Relaxed structures from a DFT study of Cr on Al's site in AlAs (F-43m)

They can include metastable forms and reference structures, such as a clean host or a free molecule. Learned potentials proposed many of the starting structures, and made any amorphous part.

A periodic cell (Al127As128Cr, charge +1, net moment 2 μB), relaxed in HSE06:
256
Lattice="-11.3653 11.3653 11.3653 11.3653 -11.3653 11.3653 11.3653 11.3653 -11.3653" pbc="T T T"
Al 11.336 8.513 -8.513
Al 8.513 11.337 -8.513
As 7.1 7.101 -7.101
As 12.787 7.108 -7.108
As 9.943 9.943 -7.092
As 7.108 12.787 -7.108
Al 5.679 5.679 -5.679
Al 11.359 5.683 -5.683
Al 8.516 8.516 -5.673
Al 5.683 11.359 -5.684
As 7.101 4.26 -4.26
As 12.785 4.265 -4.265
As 4.26 7.101 -4.26
As 9.943 7.102 -4.259
As 7.102 9.944 -4.259
As 4.265 12.785 -4.265
Al 5.685 2.838 -2.837
Al 11.364 2.843 -2.843
Al 17.037 2.849 -2.849
Al 2.838 5.686 -2.837
Al 8.522 5.68 -2.838
Al 14.203 5.685 -2.843
Al 5.679 8.522 -2.838
Al 11.364 8.523 -2.837
Al 2.843 11.364 -2.843
Al 8.523 11.364 -2.838
Al 5.685 14.204 -2.843
Al 2.849 17.038 -2.849
As 1.415 1.416 -1.416
As 7.108 1.421 -1.42
As 12.784 1.422 -1.422
As 18.456 1.422 -1.422
As 4.257 4.258 -1.422
As 9.945 4.262 -1.42
As 15.624 4.263 -1.421
As 1.421 7.108 -1.42
As 7.1 7.1 -1.42
As 12.786 7.103 -1.42
As 4.262 9.946 -1.42
As 9.943 9.944 -1.419
As 1.422 12.784 -1.422
As 7.103 12.786 -1.42
As 4.263 15.624 -1.422
As 1.422 18.456 -1.422
Cr -0.001 -0.001 -0.001
Al 5.695 0 0
Al 11.365 0 0
Al 17.035 0 0
Al 8.528 2.843 0.002
Al 14.202 2.842 -0.001
Al 2.852 2.853 0.029
Al 0 5.695 0
Al 5.682 5.682 0.006
Al 11.365 5.683 0
Al 2.842 8.528 0.002
Al 8.522 8.522 0.001
Al 0 11.365 0
Al 5.682 11.366 0
Al 2.842 14.203 -0.001
Al 0 17.035 0
As 1.416 -1.416 1.416
As 7.108 -1.42 1.421
As 12.784 -1.422 1.422
As 18.456 -1.423 1.422
As -1.417 1.416 1.416
As 4.274 1.423 1.423
As 9.946 1.422 1.422
As 15.622 1.42 1.421
As 1.422 4.275 1.423
As 7.106 4.264 1.422
As 12.785 4.262 1.421
As -1.421 7.108 1.421
As 4.264 7.107 1.422
As 9.945 7.103 1.42
As 1.422 9.946 1.422
As 7.103 9.945 1.42
As -1.422 12.784 1.422
As 4.262 12.785 1.421
As 1.42 15.622 1.421
As -1.423 18.456 1.422
Al 5.685 -2.837 2.838
Al 11.364 -2.843 2.843
Al 17.037 -2.849 2.849
Al 8.528 0.002 2.843
Al 14.202 -0.002 2.842
Al 5.693 2.849 2.849
Al 11.366 2.843 2.843
Al 17.045 2.838 2.838
Al -2.838 5.685 2.838
Al 2.849 5.693 2.849
Al 8.527 5.686 2.843
Al 14.208 5.68 2.838
Al 0.002 8.528 2.843
Al 5.686 8.527 2.843
Al 11.367 8.523 2.837
Al -2.843 11.364 2.843
Al 2.843 11.366 2.843
Al 8.523 11.367 2.837
Al -0.002 14.202 2.843
Al 5.679 14.209 2.838
Al -2.849 17.037 2.849
Al 2.837 17.045 2.838
Al 2.852 0.028 2.853
Al 0.028 2.852 2.852
As 7.101 -4.26 4.26
As 12.785 -4.265 4.265
As 4.257 -1.422 4.258
As 9.945 -1.42 4.262
As 15.624 -1.422 4.264
As 1.422 1.422 4.274
As 7.106 1.422 4.264
As 12.785 1.421 4.262
As -1.422 4.257 4.257
As 4.264 4.265 4.265
As 9.945 4.266 4.266
As 15.63 4.26 4.26
As -4.26 7.101 4.26
As 1.422 7.107 4.264
As 7.105 7.106 4.264
As 12.787 7.102 4.259
As -1.421 9.945 4.262
As 4.265 9.945 4.265
As 9.944 9.945 4.257
As -4.266 12.785 4.265
As 1.42 12.785 4.262
As 7.101 12.787 4.259
As -1.422 15.624 4.264
As 4.259 15.63 4.26
Al 5.679 -5.679 5.679
Al 11.359 -5.683 5.683
Al 2.838 -2.838 5.686
Al 8.522 -2.838 5.68
Al 14.203 -2.843 5.686
Al 0 0 5.695
Al 5.682 0.006 5.682
Al 11.365 0 5.683
Al -2.838 2.838 5.685
Al 2.849 2.849 5.693
Al 8.527 2.844 5.686
Al 14.208 2.838 5.68
Al -5.679 5.679 5.679
Al 0.006 5.682 5.682
Al 5.686 5.686 5.687
Al 11.371 5.684 5.684
Al -2.839 8.522 5.68
Al 2.843 8.527 5.686
Al 8.527 8.528 5.68
Al -5.684 11.359 5.684
Al 0 11.365 5.683
Al 5.683 11.371 5.683
Al -2.844 14.203 5.686
Al 2.838 14.208 5.68
As 7.1 -7.101 7.101
As 12.787 -7.107 7.108
As 4.26 -4.26 7.101
As 9.943 -4.258 7.102
As 1.42 -1.421 7.108
As 7.1 -1.42 7.1
As 12.786 -1.42 7.104
As -1.421 1.421 7.108
As 4.263 1.421 7.107
As 9.945 1.42 7.104
As -4.26 4.26 7.101
As 1.421 4.264 7.107
As 7.105 4.264 7.106
As 12.787 4.259 7.102
As -7.101 7.101 7.101
As -1.42 7.1 7.1
As 4.264 7.105 7.105
As 9.943 7.108 7.108
As -4.259 9.944 7.102
As 1.419 9.944 7.103
As 7.107 9.943 7.108
As -7.108 12.787 7.108
As -1.42 12.786 7.104
As 4.258 12.787 7.102
Al 11.337 -8.512 8.512
Al 8.516 -5.673 8.516
Al 5.679 -2.839 8.522
Al 11.364 -2.837 8.523
Al 2.842 0.001 8.528
Al 8.522 0.001 8.523
Al 0.001 2.842 8.528
Al 5.685 2.843 8.527
Al 11.367 2.838 8.523
Al -2.839 5.68 8.522
Al 2.843 5.685 8.527
Al 8.527 5.68 8.528
Al -5.673 8.517 8.517
Al 0.001 8.522 8.522
Al 5.679 8.527 8.528
Al 11.393 8.513 8.512
Al -8.513 11.337 8.513
Al -2.838 11.364 8.523
Al 2.837 11.367 8.523
Al 8.512 11.393 8.512
As 9.943 -7.091 9.943
As 7.101 -4.259 9.944
As 4.262 -1.421 9.946
As 9.943 -1.419 9.944
As 1.422 1.422 9.946
As 7.103 1.42 9.945
As -1.421 4.262 9.945
As 4.265 4.265 9.945
As 9.944 4.257 9.945
As -4.259 7.102 9.944
As 1.419 7.103 9.945
As 7.107 7.107 9.943
As -7.092 9.944 9.943
As -1.42 9.943 9.944
As 4.257 9.944 9.945
As 9.948 9.948 9.949
Al 8.512 -8.513 11.337
Al -8.513 8.513 11.337
Al 5.683 -5.684 11.359
Al 2.843 -2.843 11.364
Al 8.523 -2.838 11.364
Al 0 0 11.365
Al 5.682 -0.001 11.366
Al -2.844 2.843 11.364
Al 2.843 2.843 11.367
Al 8.522 2.837 11.367
Al -5.684 5.684 11.359
Al -0.001 5.683 11.365
Al 5.683 5.683 11.371
Al -2.838 8.523 11.364
Al 2.837 8.523 11.367
Al 8.512 8.512 11.394
As 7.108 -7.108 12.787
As 4.265 -4.266 12.785
As 1.422 -1.422 12.784
As 7.103 -1.42 12.786
As -1.422 1.422 12.784
As 4.262 1.42 12.785
As -4.266 4.266 12.785
As 1.42 4.262 12.785
As 7.101 4.258 12.787
As -7.108 7.108 12.788
As -1.42 7.104 12.786
As 4.258 7.101 12.787
Al 5.686 -2.844 14.204
Al 2.842 -0.002 14.203
Al -0.002 2.843 14.203
Al 5.679 2.838 14.209
Al -2.844 5.686 14.204
Al 2.838 5.68 14.209
As 4.264 -1.422 15.624
As 1.42 1.421 15.622
As -1.422 4.264 15.624
As 4.26 4.26 15.63
Al 2.849 -2.849 17.038
Al 0 0 17.035
Al -2.849 2.849 17.038
Al 2.837 2.838 17.045
As 1.422 -1.422 18.456
As -1.423 1.422 18.456

A periodic cell (Al127As128Cr, net moment 3 μB), relaxed in HSE06:
256
Lattice="-11.3653 11.3653 11.3653 11.3653 -11.3653 11.3653 11.3653 11.3653 -11.3653" pbc="T T T"
As 9.861 12.749 -9.862
Al 11.351 8.548 -8.53
Al 8.457 11.356 -8.458
As 7.101 7.104 -7.101
As 12.78 7.12 -7.112
As 9.931 9.945 -7.087
As 7.059 12.794 -7.059
Al 5.683 5.682 -5.683
Al 11.365 5.691 -5.688
Al 8.518 8.52 -5.671
Al 5.655 11.362 -5.655
Al 11.361 11.365 -5.677
Al 8.517 14.207 -5.673
As 7.111 4.265 -4.266
As 12.785 4.267 -4.268
As 4.261 7.102 -4.262
As 9.946 7.103 -4.258
As 7.097 9.943 -4.254
As 4.243 12.789 -4.244
Al 11.366 2.844 -2.846
Al 17.046 2.84 -2.841
Al 2.843 5.679 -2.843
Al 8.527 5.682 -2.84
Al 14.206 5.684 -2.844
Al 5.679 8.521 -2.836
Al 11.366 8.525 -2.839
Al 2.83 11.362 -2.83
Al 8.521 11.365 -2.838
Al 5.678 14.208 -2.836
Al 2.842 17.052 -2.842
As 7.109 1.422 -1.424
As 18.463 1.42 -1.416
As 4.27 4.262 -1.426
As 9.947 4.261 -1.42
As 15.625 4.262 -1.423
As 1.418 7.094 -1.419
As 7.104 7.102 -1.419
As 12.786 7.104 -1.421
As 4.257 9.941 -1.417
As 9.944 9.946 -1.42
As 1.415 12.789 -1.416
As 7.1 12.786 -1.418
As 4.259 15.632 -1.418
As 1.423 18.475 -1.423
Al 11.365 0.002 0
Al 17.041 0 0.004
Cr 0 0.121 0
Al 2.849 2.824 -0.022
Al 8.527 2.841 0.001
Al 14.204 2.841 -0.002
Al 19.882 2.825 0.021
Al 0 5.665 0
Al 5.685 5.681 0.001
Al 11.365 5.683 0
Al 17.046 5.681 -0.001
Al 2.839 8.516 0.002
Al 8.523 8.524 0
Al 0 11.362 0
Al 5.679 11.364 0.001
Al 2.839 14.21 0.002
Al 0 17.058 0
As 7.107 -1.419 1.421
As 12.784 -1.42 1.421
As 18.451 -1.42 1.434
As 4.268 1.42 1.416
As 9.946 1.421 1.424
As 15.622 1.422 1.423
As 1.414 4.23 1.413
As 7.106 4.262 1.422
As 12.784 4.261 1.42
As 18.461 4.262 1.426
As -1.418 7.094 1.418
As 4.258 7.094 1.422
As 9.944 7.104 1.42
As 1.421 9.941 1.421
As 7.099 9.942 1.421
As -1.415 12.789 1.415
As 4.26 12.787 1.421
As 9.941 12.786 1.419
As 1.42 15.635 1.419
As -1.423 18.475 1.422
Al 5.681 -2.837 2.839
Al 11.365 -2.841 2.842
Al 17.036 -2.846 2.847
Al 2.832 0.011 2.831
Al 8.526 0 2.844
Al 14.203 0 2.845
Al -0.021 2.824 2.847
Al 5.685 2.84 2.841
Al 11.365 2.844 2.845
Al 17.038 2.842 2.848
Al -2.842 5.679 2.842
Al 2.834 5.663 2.833
Al 8.525 5.684 2.843
Al 14.204 5.682 2.839
Al 0.002 8.516 2.838
Al 5.68 8.519 2.841
Al 11.365 8.525 2.839
Al -2.83 11.362 2.83
Al 2.842 11.364 2.841
Al 8.521 11.365 2.839
Al 0.002 14.21 2.838
Al 5.679 14.21 2.84
Al -2.842 17.052 2.841
Al 2.838 17.06 2.837
As -4.243 12.789 4.243
As 7.101 -4.26 4.261
As 4.254 -1.416 4.254
As 9.945 -1.423 4.266
As 15.619 -1.422 4.269
As 1.416 1.42 4.266
As 7.105 1.422 4.264
As 12.783 1.421 4.266
As -1.426 4.261 4.269
As 4.263 4.258 4.262
As 9.945 4.267 4.267
As 15.62 4.265 4.265
As -4.261 7.102 4.261
As 1.423 7.094 4.257
As 7.105 7.105 4.265
As 12.785 7.103 4.257
As -1.416 9.941 4.256
As 4.264 9.944 4.264
As 9.944 9.946 4.259
As 1.421 12.787 4.259
As 7.101 12.787 4.26
As -1.417 15.632 4.258
As 4.259 15.634 4.258
Al 5.683 -5.683 5.682
Al 2.839 -2.837 5.68
Al 8.524 -2.846 5.686
Al 14.201 -2.845 5.686
Al 5.68 0.002 5.679
Al 11.364 -0.001 5.686
Al 2.841 2.84 5.684
Al 8.525 2.845 5.686
Al 14.201 2.843 5.687
Al -5.682 5.682 5.682
Al 0.001 5.68 5.684
Al 5.683 5.683 5.682
Al 11.366 5.691 5.687
Al -2.835 8.521 5.678
Al 2.842 8.519 5.679
Al 8.526 8.528 5.684
Al -5.654 11.362 5.654
Al 0.002 11.364 5.678
Al 5.686 11.367 5.685
Al -2.835 14.208 5.678
Al 2.841 14.21 5.679
As 4.261 -4.26 7.1
As 9.943 -4.272 7.107
As 1.421 -1.419 7.106
As 7.101 -1.422 7.101
As 12.782 -1.425 7.108
As -1.423 1.422 7.108
As 4.264 1.422 7.105
As 9.944 1.422 7.105
As -4.265 4.265 7.11
As 1.423 4.261 7.105
As 7.107 4.269 7.106
As 12.783 4.267 7.106
As -7.101 7.104 7.101
As -1.419 7.102 7.104
As 4.265 7.105 7.104
As 9.951 7.119 7.112
As -4.253 9.943 7.096
As 1.421 9.942 7.099
As 7.111 9.949 7.111
As -7.059 12.793 7.058
As -1.417 12.786 7.099
As 4.26 12.787 7.101
As 7.103 15.623 7.103
Al 8.532 -5.702 8.531
Al 5.686 -2.846 8.523
Al 11.363 -2.849 8.526
Al 2.845 0 8.525
Al 8.524 -0.001 8.523
Al 0.002 2.841 8.526
Al 5.686 2.845 8.524
Al 11.363 2.845 8.526
Al -2.839 5.682 8.526
Al 2.843 5.684 8.524
Al 8.528 5.695 8.527
Al -5.67 8.519 8.517
Al 0.001 8.524 8.523
Al 5.685 8.528 8.526
Al 11.38 8.548 8.529
Al -8.457 11.356 8.457
Al -2.837 11.365 8.52
Al 2.84 11.365 8.52
Al 8.533 11.376 8.533
Al -5.672 14.207 8.517
As 7.108 -4.272 9.942
As 4.266 -1.423 9.944
As 9.944 -1.424 9.944
As 1.424 1.421 9.945
As 7.106 1.422 9.944
As -1.42 4.261 9.946
As 4.267 4.267 9.945
As 9.946 4.269 9.945
As -4.257 7.103 9.945
As 1.42 7.103 9.944
As -7.085 9.945 9.93
As -1.419 9.946 9.944
As 4.259 9.946 9.944
As -9.861 12.748 9.862
As 1.42 12.786 9.941
As 9.952 -7.136 9.952
As 7.112 7.119 9.95
As 9.972 9.97 9.972
Al -8.528 8.547 11.35
Al 2.842 -2.841 11.364
Al 8.527 -2.849 11.363
Al 0 0.002 11.365
Al 5.687 -0.001 11.363
Al -2.845 2.843 11.366
Al 2.845 2.843 11.364
Al 8.527 2.845 11.363
Al -5.687 5.691 11.365
Al 0 5.683 11.365
Al 5.688 5.691 11.365
Al -2.839 8.525 11.365
Al 2.839 8.525 11.364
Al 8.529 8.547 11.38
Al -5.676 11.365 11.361
As 4.261 -4.263 12.784
As 1.421 -1.419 12.784
As 7.109 -1.425 12.781
As 4.266 1.421 12.783
As -4.267 4.267 12.785
As 1.42 4.261 12.784
As 7.106 4.267 12.783
As -7.111 7.119 12.78
As -1.42 7.103 12.786
As 4.257 7.103 12.784
As -9.971 9.97 12.757
Al 5.687 -2.845 14.201
Al 2.845 0 14.203
Al -0.001 2.841 14.204
Al 5.687 2.843 14.2
Al -2.843 5.684 14.206
Al 2.839 5.682 14.204
As 4.269 -1.422 15.618
As 1.423 1.422 15.622
As -1.422 4.261 15.625
As 4.266 4.265 15.62
As 1.419 7.102 15.626
Al 2.848 -2.846 17.036
Al 0.004 0 17.041
Al -2.841 2.84 17.046
Al 2.848 2.842 17.038
Al -0.001 5.68 17.046
As 1.435 -1.42 18.451
As -1.416 1.42 18.463
As 1.426 4.261 18.461
Al 0.022 2.824 19.883

A periodic cell (Al127As128Cr, charge -1, net moment 4 μB), relaxed in HSE06:
256
Lattice="-11.3653 11.3653 11.3653 11.3653 -11.3653 11.3653 11.3653 11.3653 -11.3653" pbc="T T T"
As 12.758 9.88 -9.881
Al 11.377 8.485 -8.485
Al 8.562 11.398 -8.527
As 7.11 7.104 -7.104
As 12.788 7.065 -7.065
As 9.947 9.938 -7.096
As 7.105 12.785 -7.094
Al 5.686 5.686 -5.687
Al 11.365 5.659 -5.659
Al 8.529 8.527 -5.681
Al 14.207 8.517 -5.679
Al 5.686 11.369 -5.681
As 7.1 4.261 -4.261
As 4.265 7.109 -4.266
As 9.943 7.097 -4.256
As 7.104 9.945 -4.259
As 12.785 9.942 -4.26
As 4.261 12.784 -4.26
As 12.79 4.243 -4.244
Al 5.669 2.843 -2.843
Al 11.364 2.83 -2.83
Al 17.077 2.828 -2.828
Al 8.521 5.68 -2.839
Al 14.214 5.673 -2.835
Al 5.683 8.526 -2.842
Al 11.367 8.519 -2.841
Al 8.526 11.366 -2.842
Al 5.681 14.207 -2.839
Al 2.836 17.046 -2.838
As 7.085 1.418 -1.418
As 12.792 1.415 -1.415
As 18.512 1.415 -1.415
As 4.259 4.271 -1.42
As 9.94 4.256 -1.417
As 15.641 4.254 -1.419
As 7.103 7.105 -1.419
As 12.788 7.097 -1.419
As 4.26 9.945 -1.42
As 9.947 9.943 -1.421
As 7.104 12.785 -1.42
As 4.261 15.624 -1.42
Cr 0 0 0
Al 5.648 0 0
Al 11.365 0 0
Al 17.082 0 0
Al 2.803 2.838 -0.033
Al 8.511 2.836 -0.001
Al 14.219 2.836 0.002
Al 0 5.68 0
Al 5.679 5.684 -0.004
Al 11.365 5.676 0
Al 2.839 8.523 -0.001
Al 8.525 8.523 -0.001
Al 14.205 8.523 0.001
Al 0 11.365 0
Al 5.682 11.365 0
Al 2.839 14.207 0.001
Al 0 17.05 0
Al 5.679 17.046 0.004
Al 2.803 19.892 0.033
As 7.085 -1.418 1.418
As 12.792 -1.415 1.415
As 18.512 -1.415 1.415
As 4.218 1.415 1.415
As 9.938 1.415 1.415
As 15.645 1.418 1.418
As 1.418 4.268 1.427
As 7.089 4.254 1.419
As 12.791 4.256 1.417
As -1.421 7.105 1.423
As 4.261 7.106 1.42
As 9.942 7.097 1.419
As 1.418 9.944 1.422
As 7.104 9.945 1.42
As 12.783 9.943 1.421
As -1.419 12.786 1.422
As 4.26 12.785 1.42
As 1.42 15.625 1.423
As -1.418 18.462 1.427
As 4.259 18.46 1.42
As -1.393 1.484 1.485
Al 5.669 -2.843 2.843
Al 11.364 -2.83 2.83
Al 17.077 -2.828 2.828
Al 2.803 -0.033 2.839
Al 8.511 -0.002 2.836
Al 14.219 0.001 2.836
Al 5.653 2.828 2.828
Al 11.366 2.83 2.83
Al 17.061 2.843 2.843
Al -2.842 5.686 2.848
Al 2.836 5.684 2.838
Al 8.516 5.673 2.835
Al 14.209 5.68 2.839
Al -0.003 8.524 2.846
Al 5.681 8.523 2.839
Al 11.363 8.519 2.841
Al -2.84 11.366 2.842
Al 2.84 11.364 2.842
Al 8.526 11.364 2.842
Al 0.002 14.206 2.846
Al 5.683 14.204 2.842
Al -2.837 17.046 2.838
Al 2.842 17.044 2.848
Al -0.012 2.88 2.88
As 12.79 -4.244 4.244
As 9.94 4.243 4.244
As 7.1 -4.261 4.261
As 4.259 -1.42 4.271
As 9.94 -1.418 4.256
As 15.641 -1.42 4.255
As 1.418 1.426 4.269
As 7.089 1.419 4.254
As 12.791 1.417 4.256
As -1.423 4.3 4.301
As 4.255 4.261 4.261
As 15.631 4.261 4.261
As -4.265 7.109 4.266
As 1.422 7.109 4.268
As 7.1 7.099 4.256
As 12.787 7.097 4.256
As -1.423 9.946 4.268
As 4.262 9.946 4.26
As 9.945 9.942 4.26
As -4.262 12.784 4.26
As 1.423 12.784 4.268
As 7.104 12.785 4.259
As -1.422 15.621 4.268
As 4.265 15.621 4.266
Al 5.686 -5.687 5.687
Al 11.366 -5.659 5.659
Al 8.521 -2.839 5.68
Al 14.214 -2.835 5.673
Al 0 0 5.68
Al 5.679 -0.004 5.684
Al 11.365 0 5.676
Al -2.843 2.848 5.687
Al 2.836 2.838 5.684
Al 8.516 2.835 5.673
Al 14.209 2.839 5.68
Al -5.686 5.686 5.687
Al -0.001 5.706 5.707
Al 5.679 5.678 5.679
Al 11.365 5.658 5.659
Al -2.85 8.53 5.692
Al 2.844 8.526 5.685
Al 8.523 8.517 5.679
Al 14.201 8.527 5.681
Al 0 11.365 5.689
Al 5.686 11.361 5.681
Al -2.845 14.204 5.685
Al 2.849 14.2 5.692
As 7.11 -7.104 7.104
As 12.788 -7.065 7.065
As 4.265 -4.267 7.109
As 9.943 -4.256 7.098
As 7.103 -1.42 7.105
As 12.788 -1.42 7.097
As -1.421 1.423 7.106
As 4.261 1.42 7.106
As 9.942 1.419 7.097
As -4.265 4.266 7.109
As 1.422 4.267 7.109
As 7.1 4.256 7.099
As 12.787 4.256 7.098
As -1.425 7.121 7.122
As 4.265 7.104 7.104
As 9.942 7.064 7.065
As 15.621 7.104 7.104
As -4.276 9.946 7.111
As 1.425 9.948 7.109
As 7.106 9.945 7.095
As 12.783 9.938 7.097
As -1.426 12.782 7.109
As 4.276 12.784 7.111
Al 11.377 -8.486 8.486
Al 8.529 -5.681 8.527
Al 14.207 -5.679 8.517
Al 5.683 -2.842 8.526
Al 11.367 -2.841 8.519
Al 2.839 -0.001 8.524
Al 8.525 -0.001 8.523
Al 14.205 0 8.523
Al -0.003 2.846 8.524
Al 5.681 2.839 8.524
Al 11.363 2.841 8.519
Al -2.85 5.692 8.53
Al 2.844 5.685 8.526
Al 8.523 5.678 8.517
Al -5.712 8.537 8.537
Al 0.001 8.535 8.535
Al 5.696 8.522 8.522
Al 11.353 8.485 8.485
Al 8.562 11.332 8.527
Al -2.854 11.367 8.529
Al 2.854 11.363 8.529
As 12.758 -9.881 9.881
As 9.947 -7.097 9.939
As 7.104 -4.259 9.945
As 12.786 -4.26 9.942
As 4.26 -1.421 9.946
As 9.947 -1.421 9.943
As 1.418 1.422 9.945
As 7.104 1.42 9.945
As 12.783 1.42 9.943
As -1.423 4.268 9.946
As 4.261 4.26 9.946
As 9.945 4.259 9.942
As -4.276 7.111 9.946
As 1.425 7.109 9.948
As 7.105 7.094 9.945
As 12.783 7.096 9.939
As 4.279 9.947 9.947
As 9.973 9.88 9.881
As -1.428 9.95 9.95
As -7.147 9.95 9.951
Al 8.562 8.526 11.332
Al 8.562 -8.527 11.399
Al 5.686 -5.681 11.369
Al 8.526 -2.842 11.366
Al 0 0 11.365
Al 5.682 0 11.365
Al -2.84 2.842 11.366
Al 2.84 2.842 11.365
Al 8.526 2.841 11.364
Al 0 5.689 11.365
Al 5.686 5.681 11.361
Al -2.854 8.529 11.367
Al 2.854 8.529 11.364
As 7.106 -7.095 12.785
As 4.261 -4.26 12.785
As 7.104 -1.42 12.786
As -1.419 1.422 12.786
As 4.26 1.42 12.785
As -4.262 4.26 12.785
As 1.423 4.268 12.785
As 7.104 4.259 12.786
As -1.426 7.109 12.783
As 4.276 7.111 12.785
Al 5.681 -2.839 14.207
Al 2.839 0.001 14.207
Al 0.002 2.846 14.206
Al 5.683 2.841 14.204
Al -2.845 5.685 14.204
Al 2.849 5.692 14.2
As 4.261 -1.421 15.624
As 1.42 1.423 15.625
As -1.422 4.267 15.622
As 4.265 4.266 15.621
Al 5.679 0.004 17.046
Al -2.837 2.838 17.046
Al 2.842 2.848 17.044
Al 0 0 17.05
As -1.418 1.426 18.462
As 4.26 1.42 18.46
Al 2.803 0.033 19.892
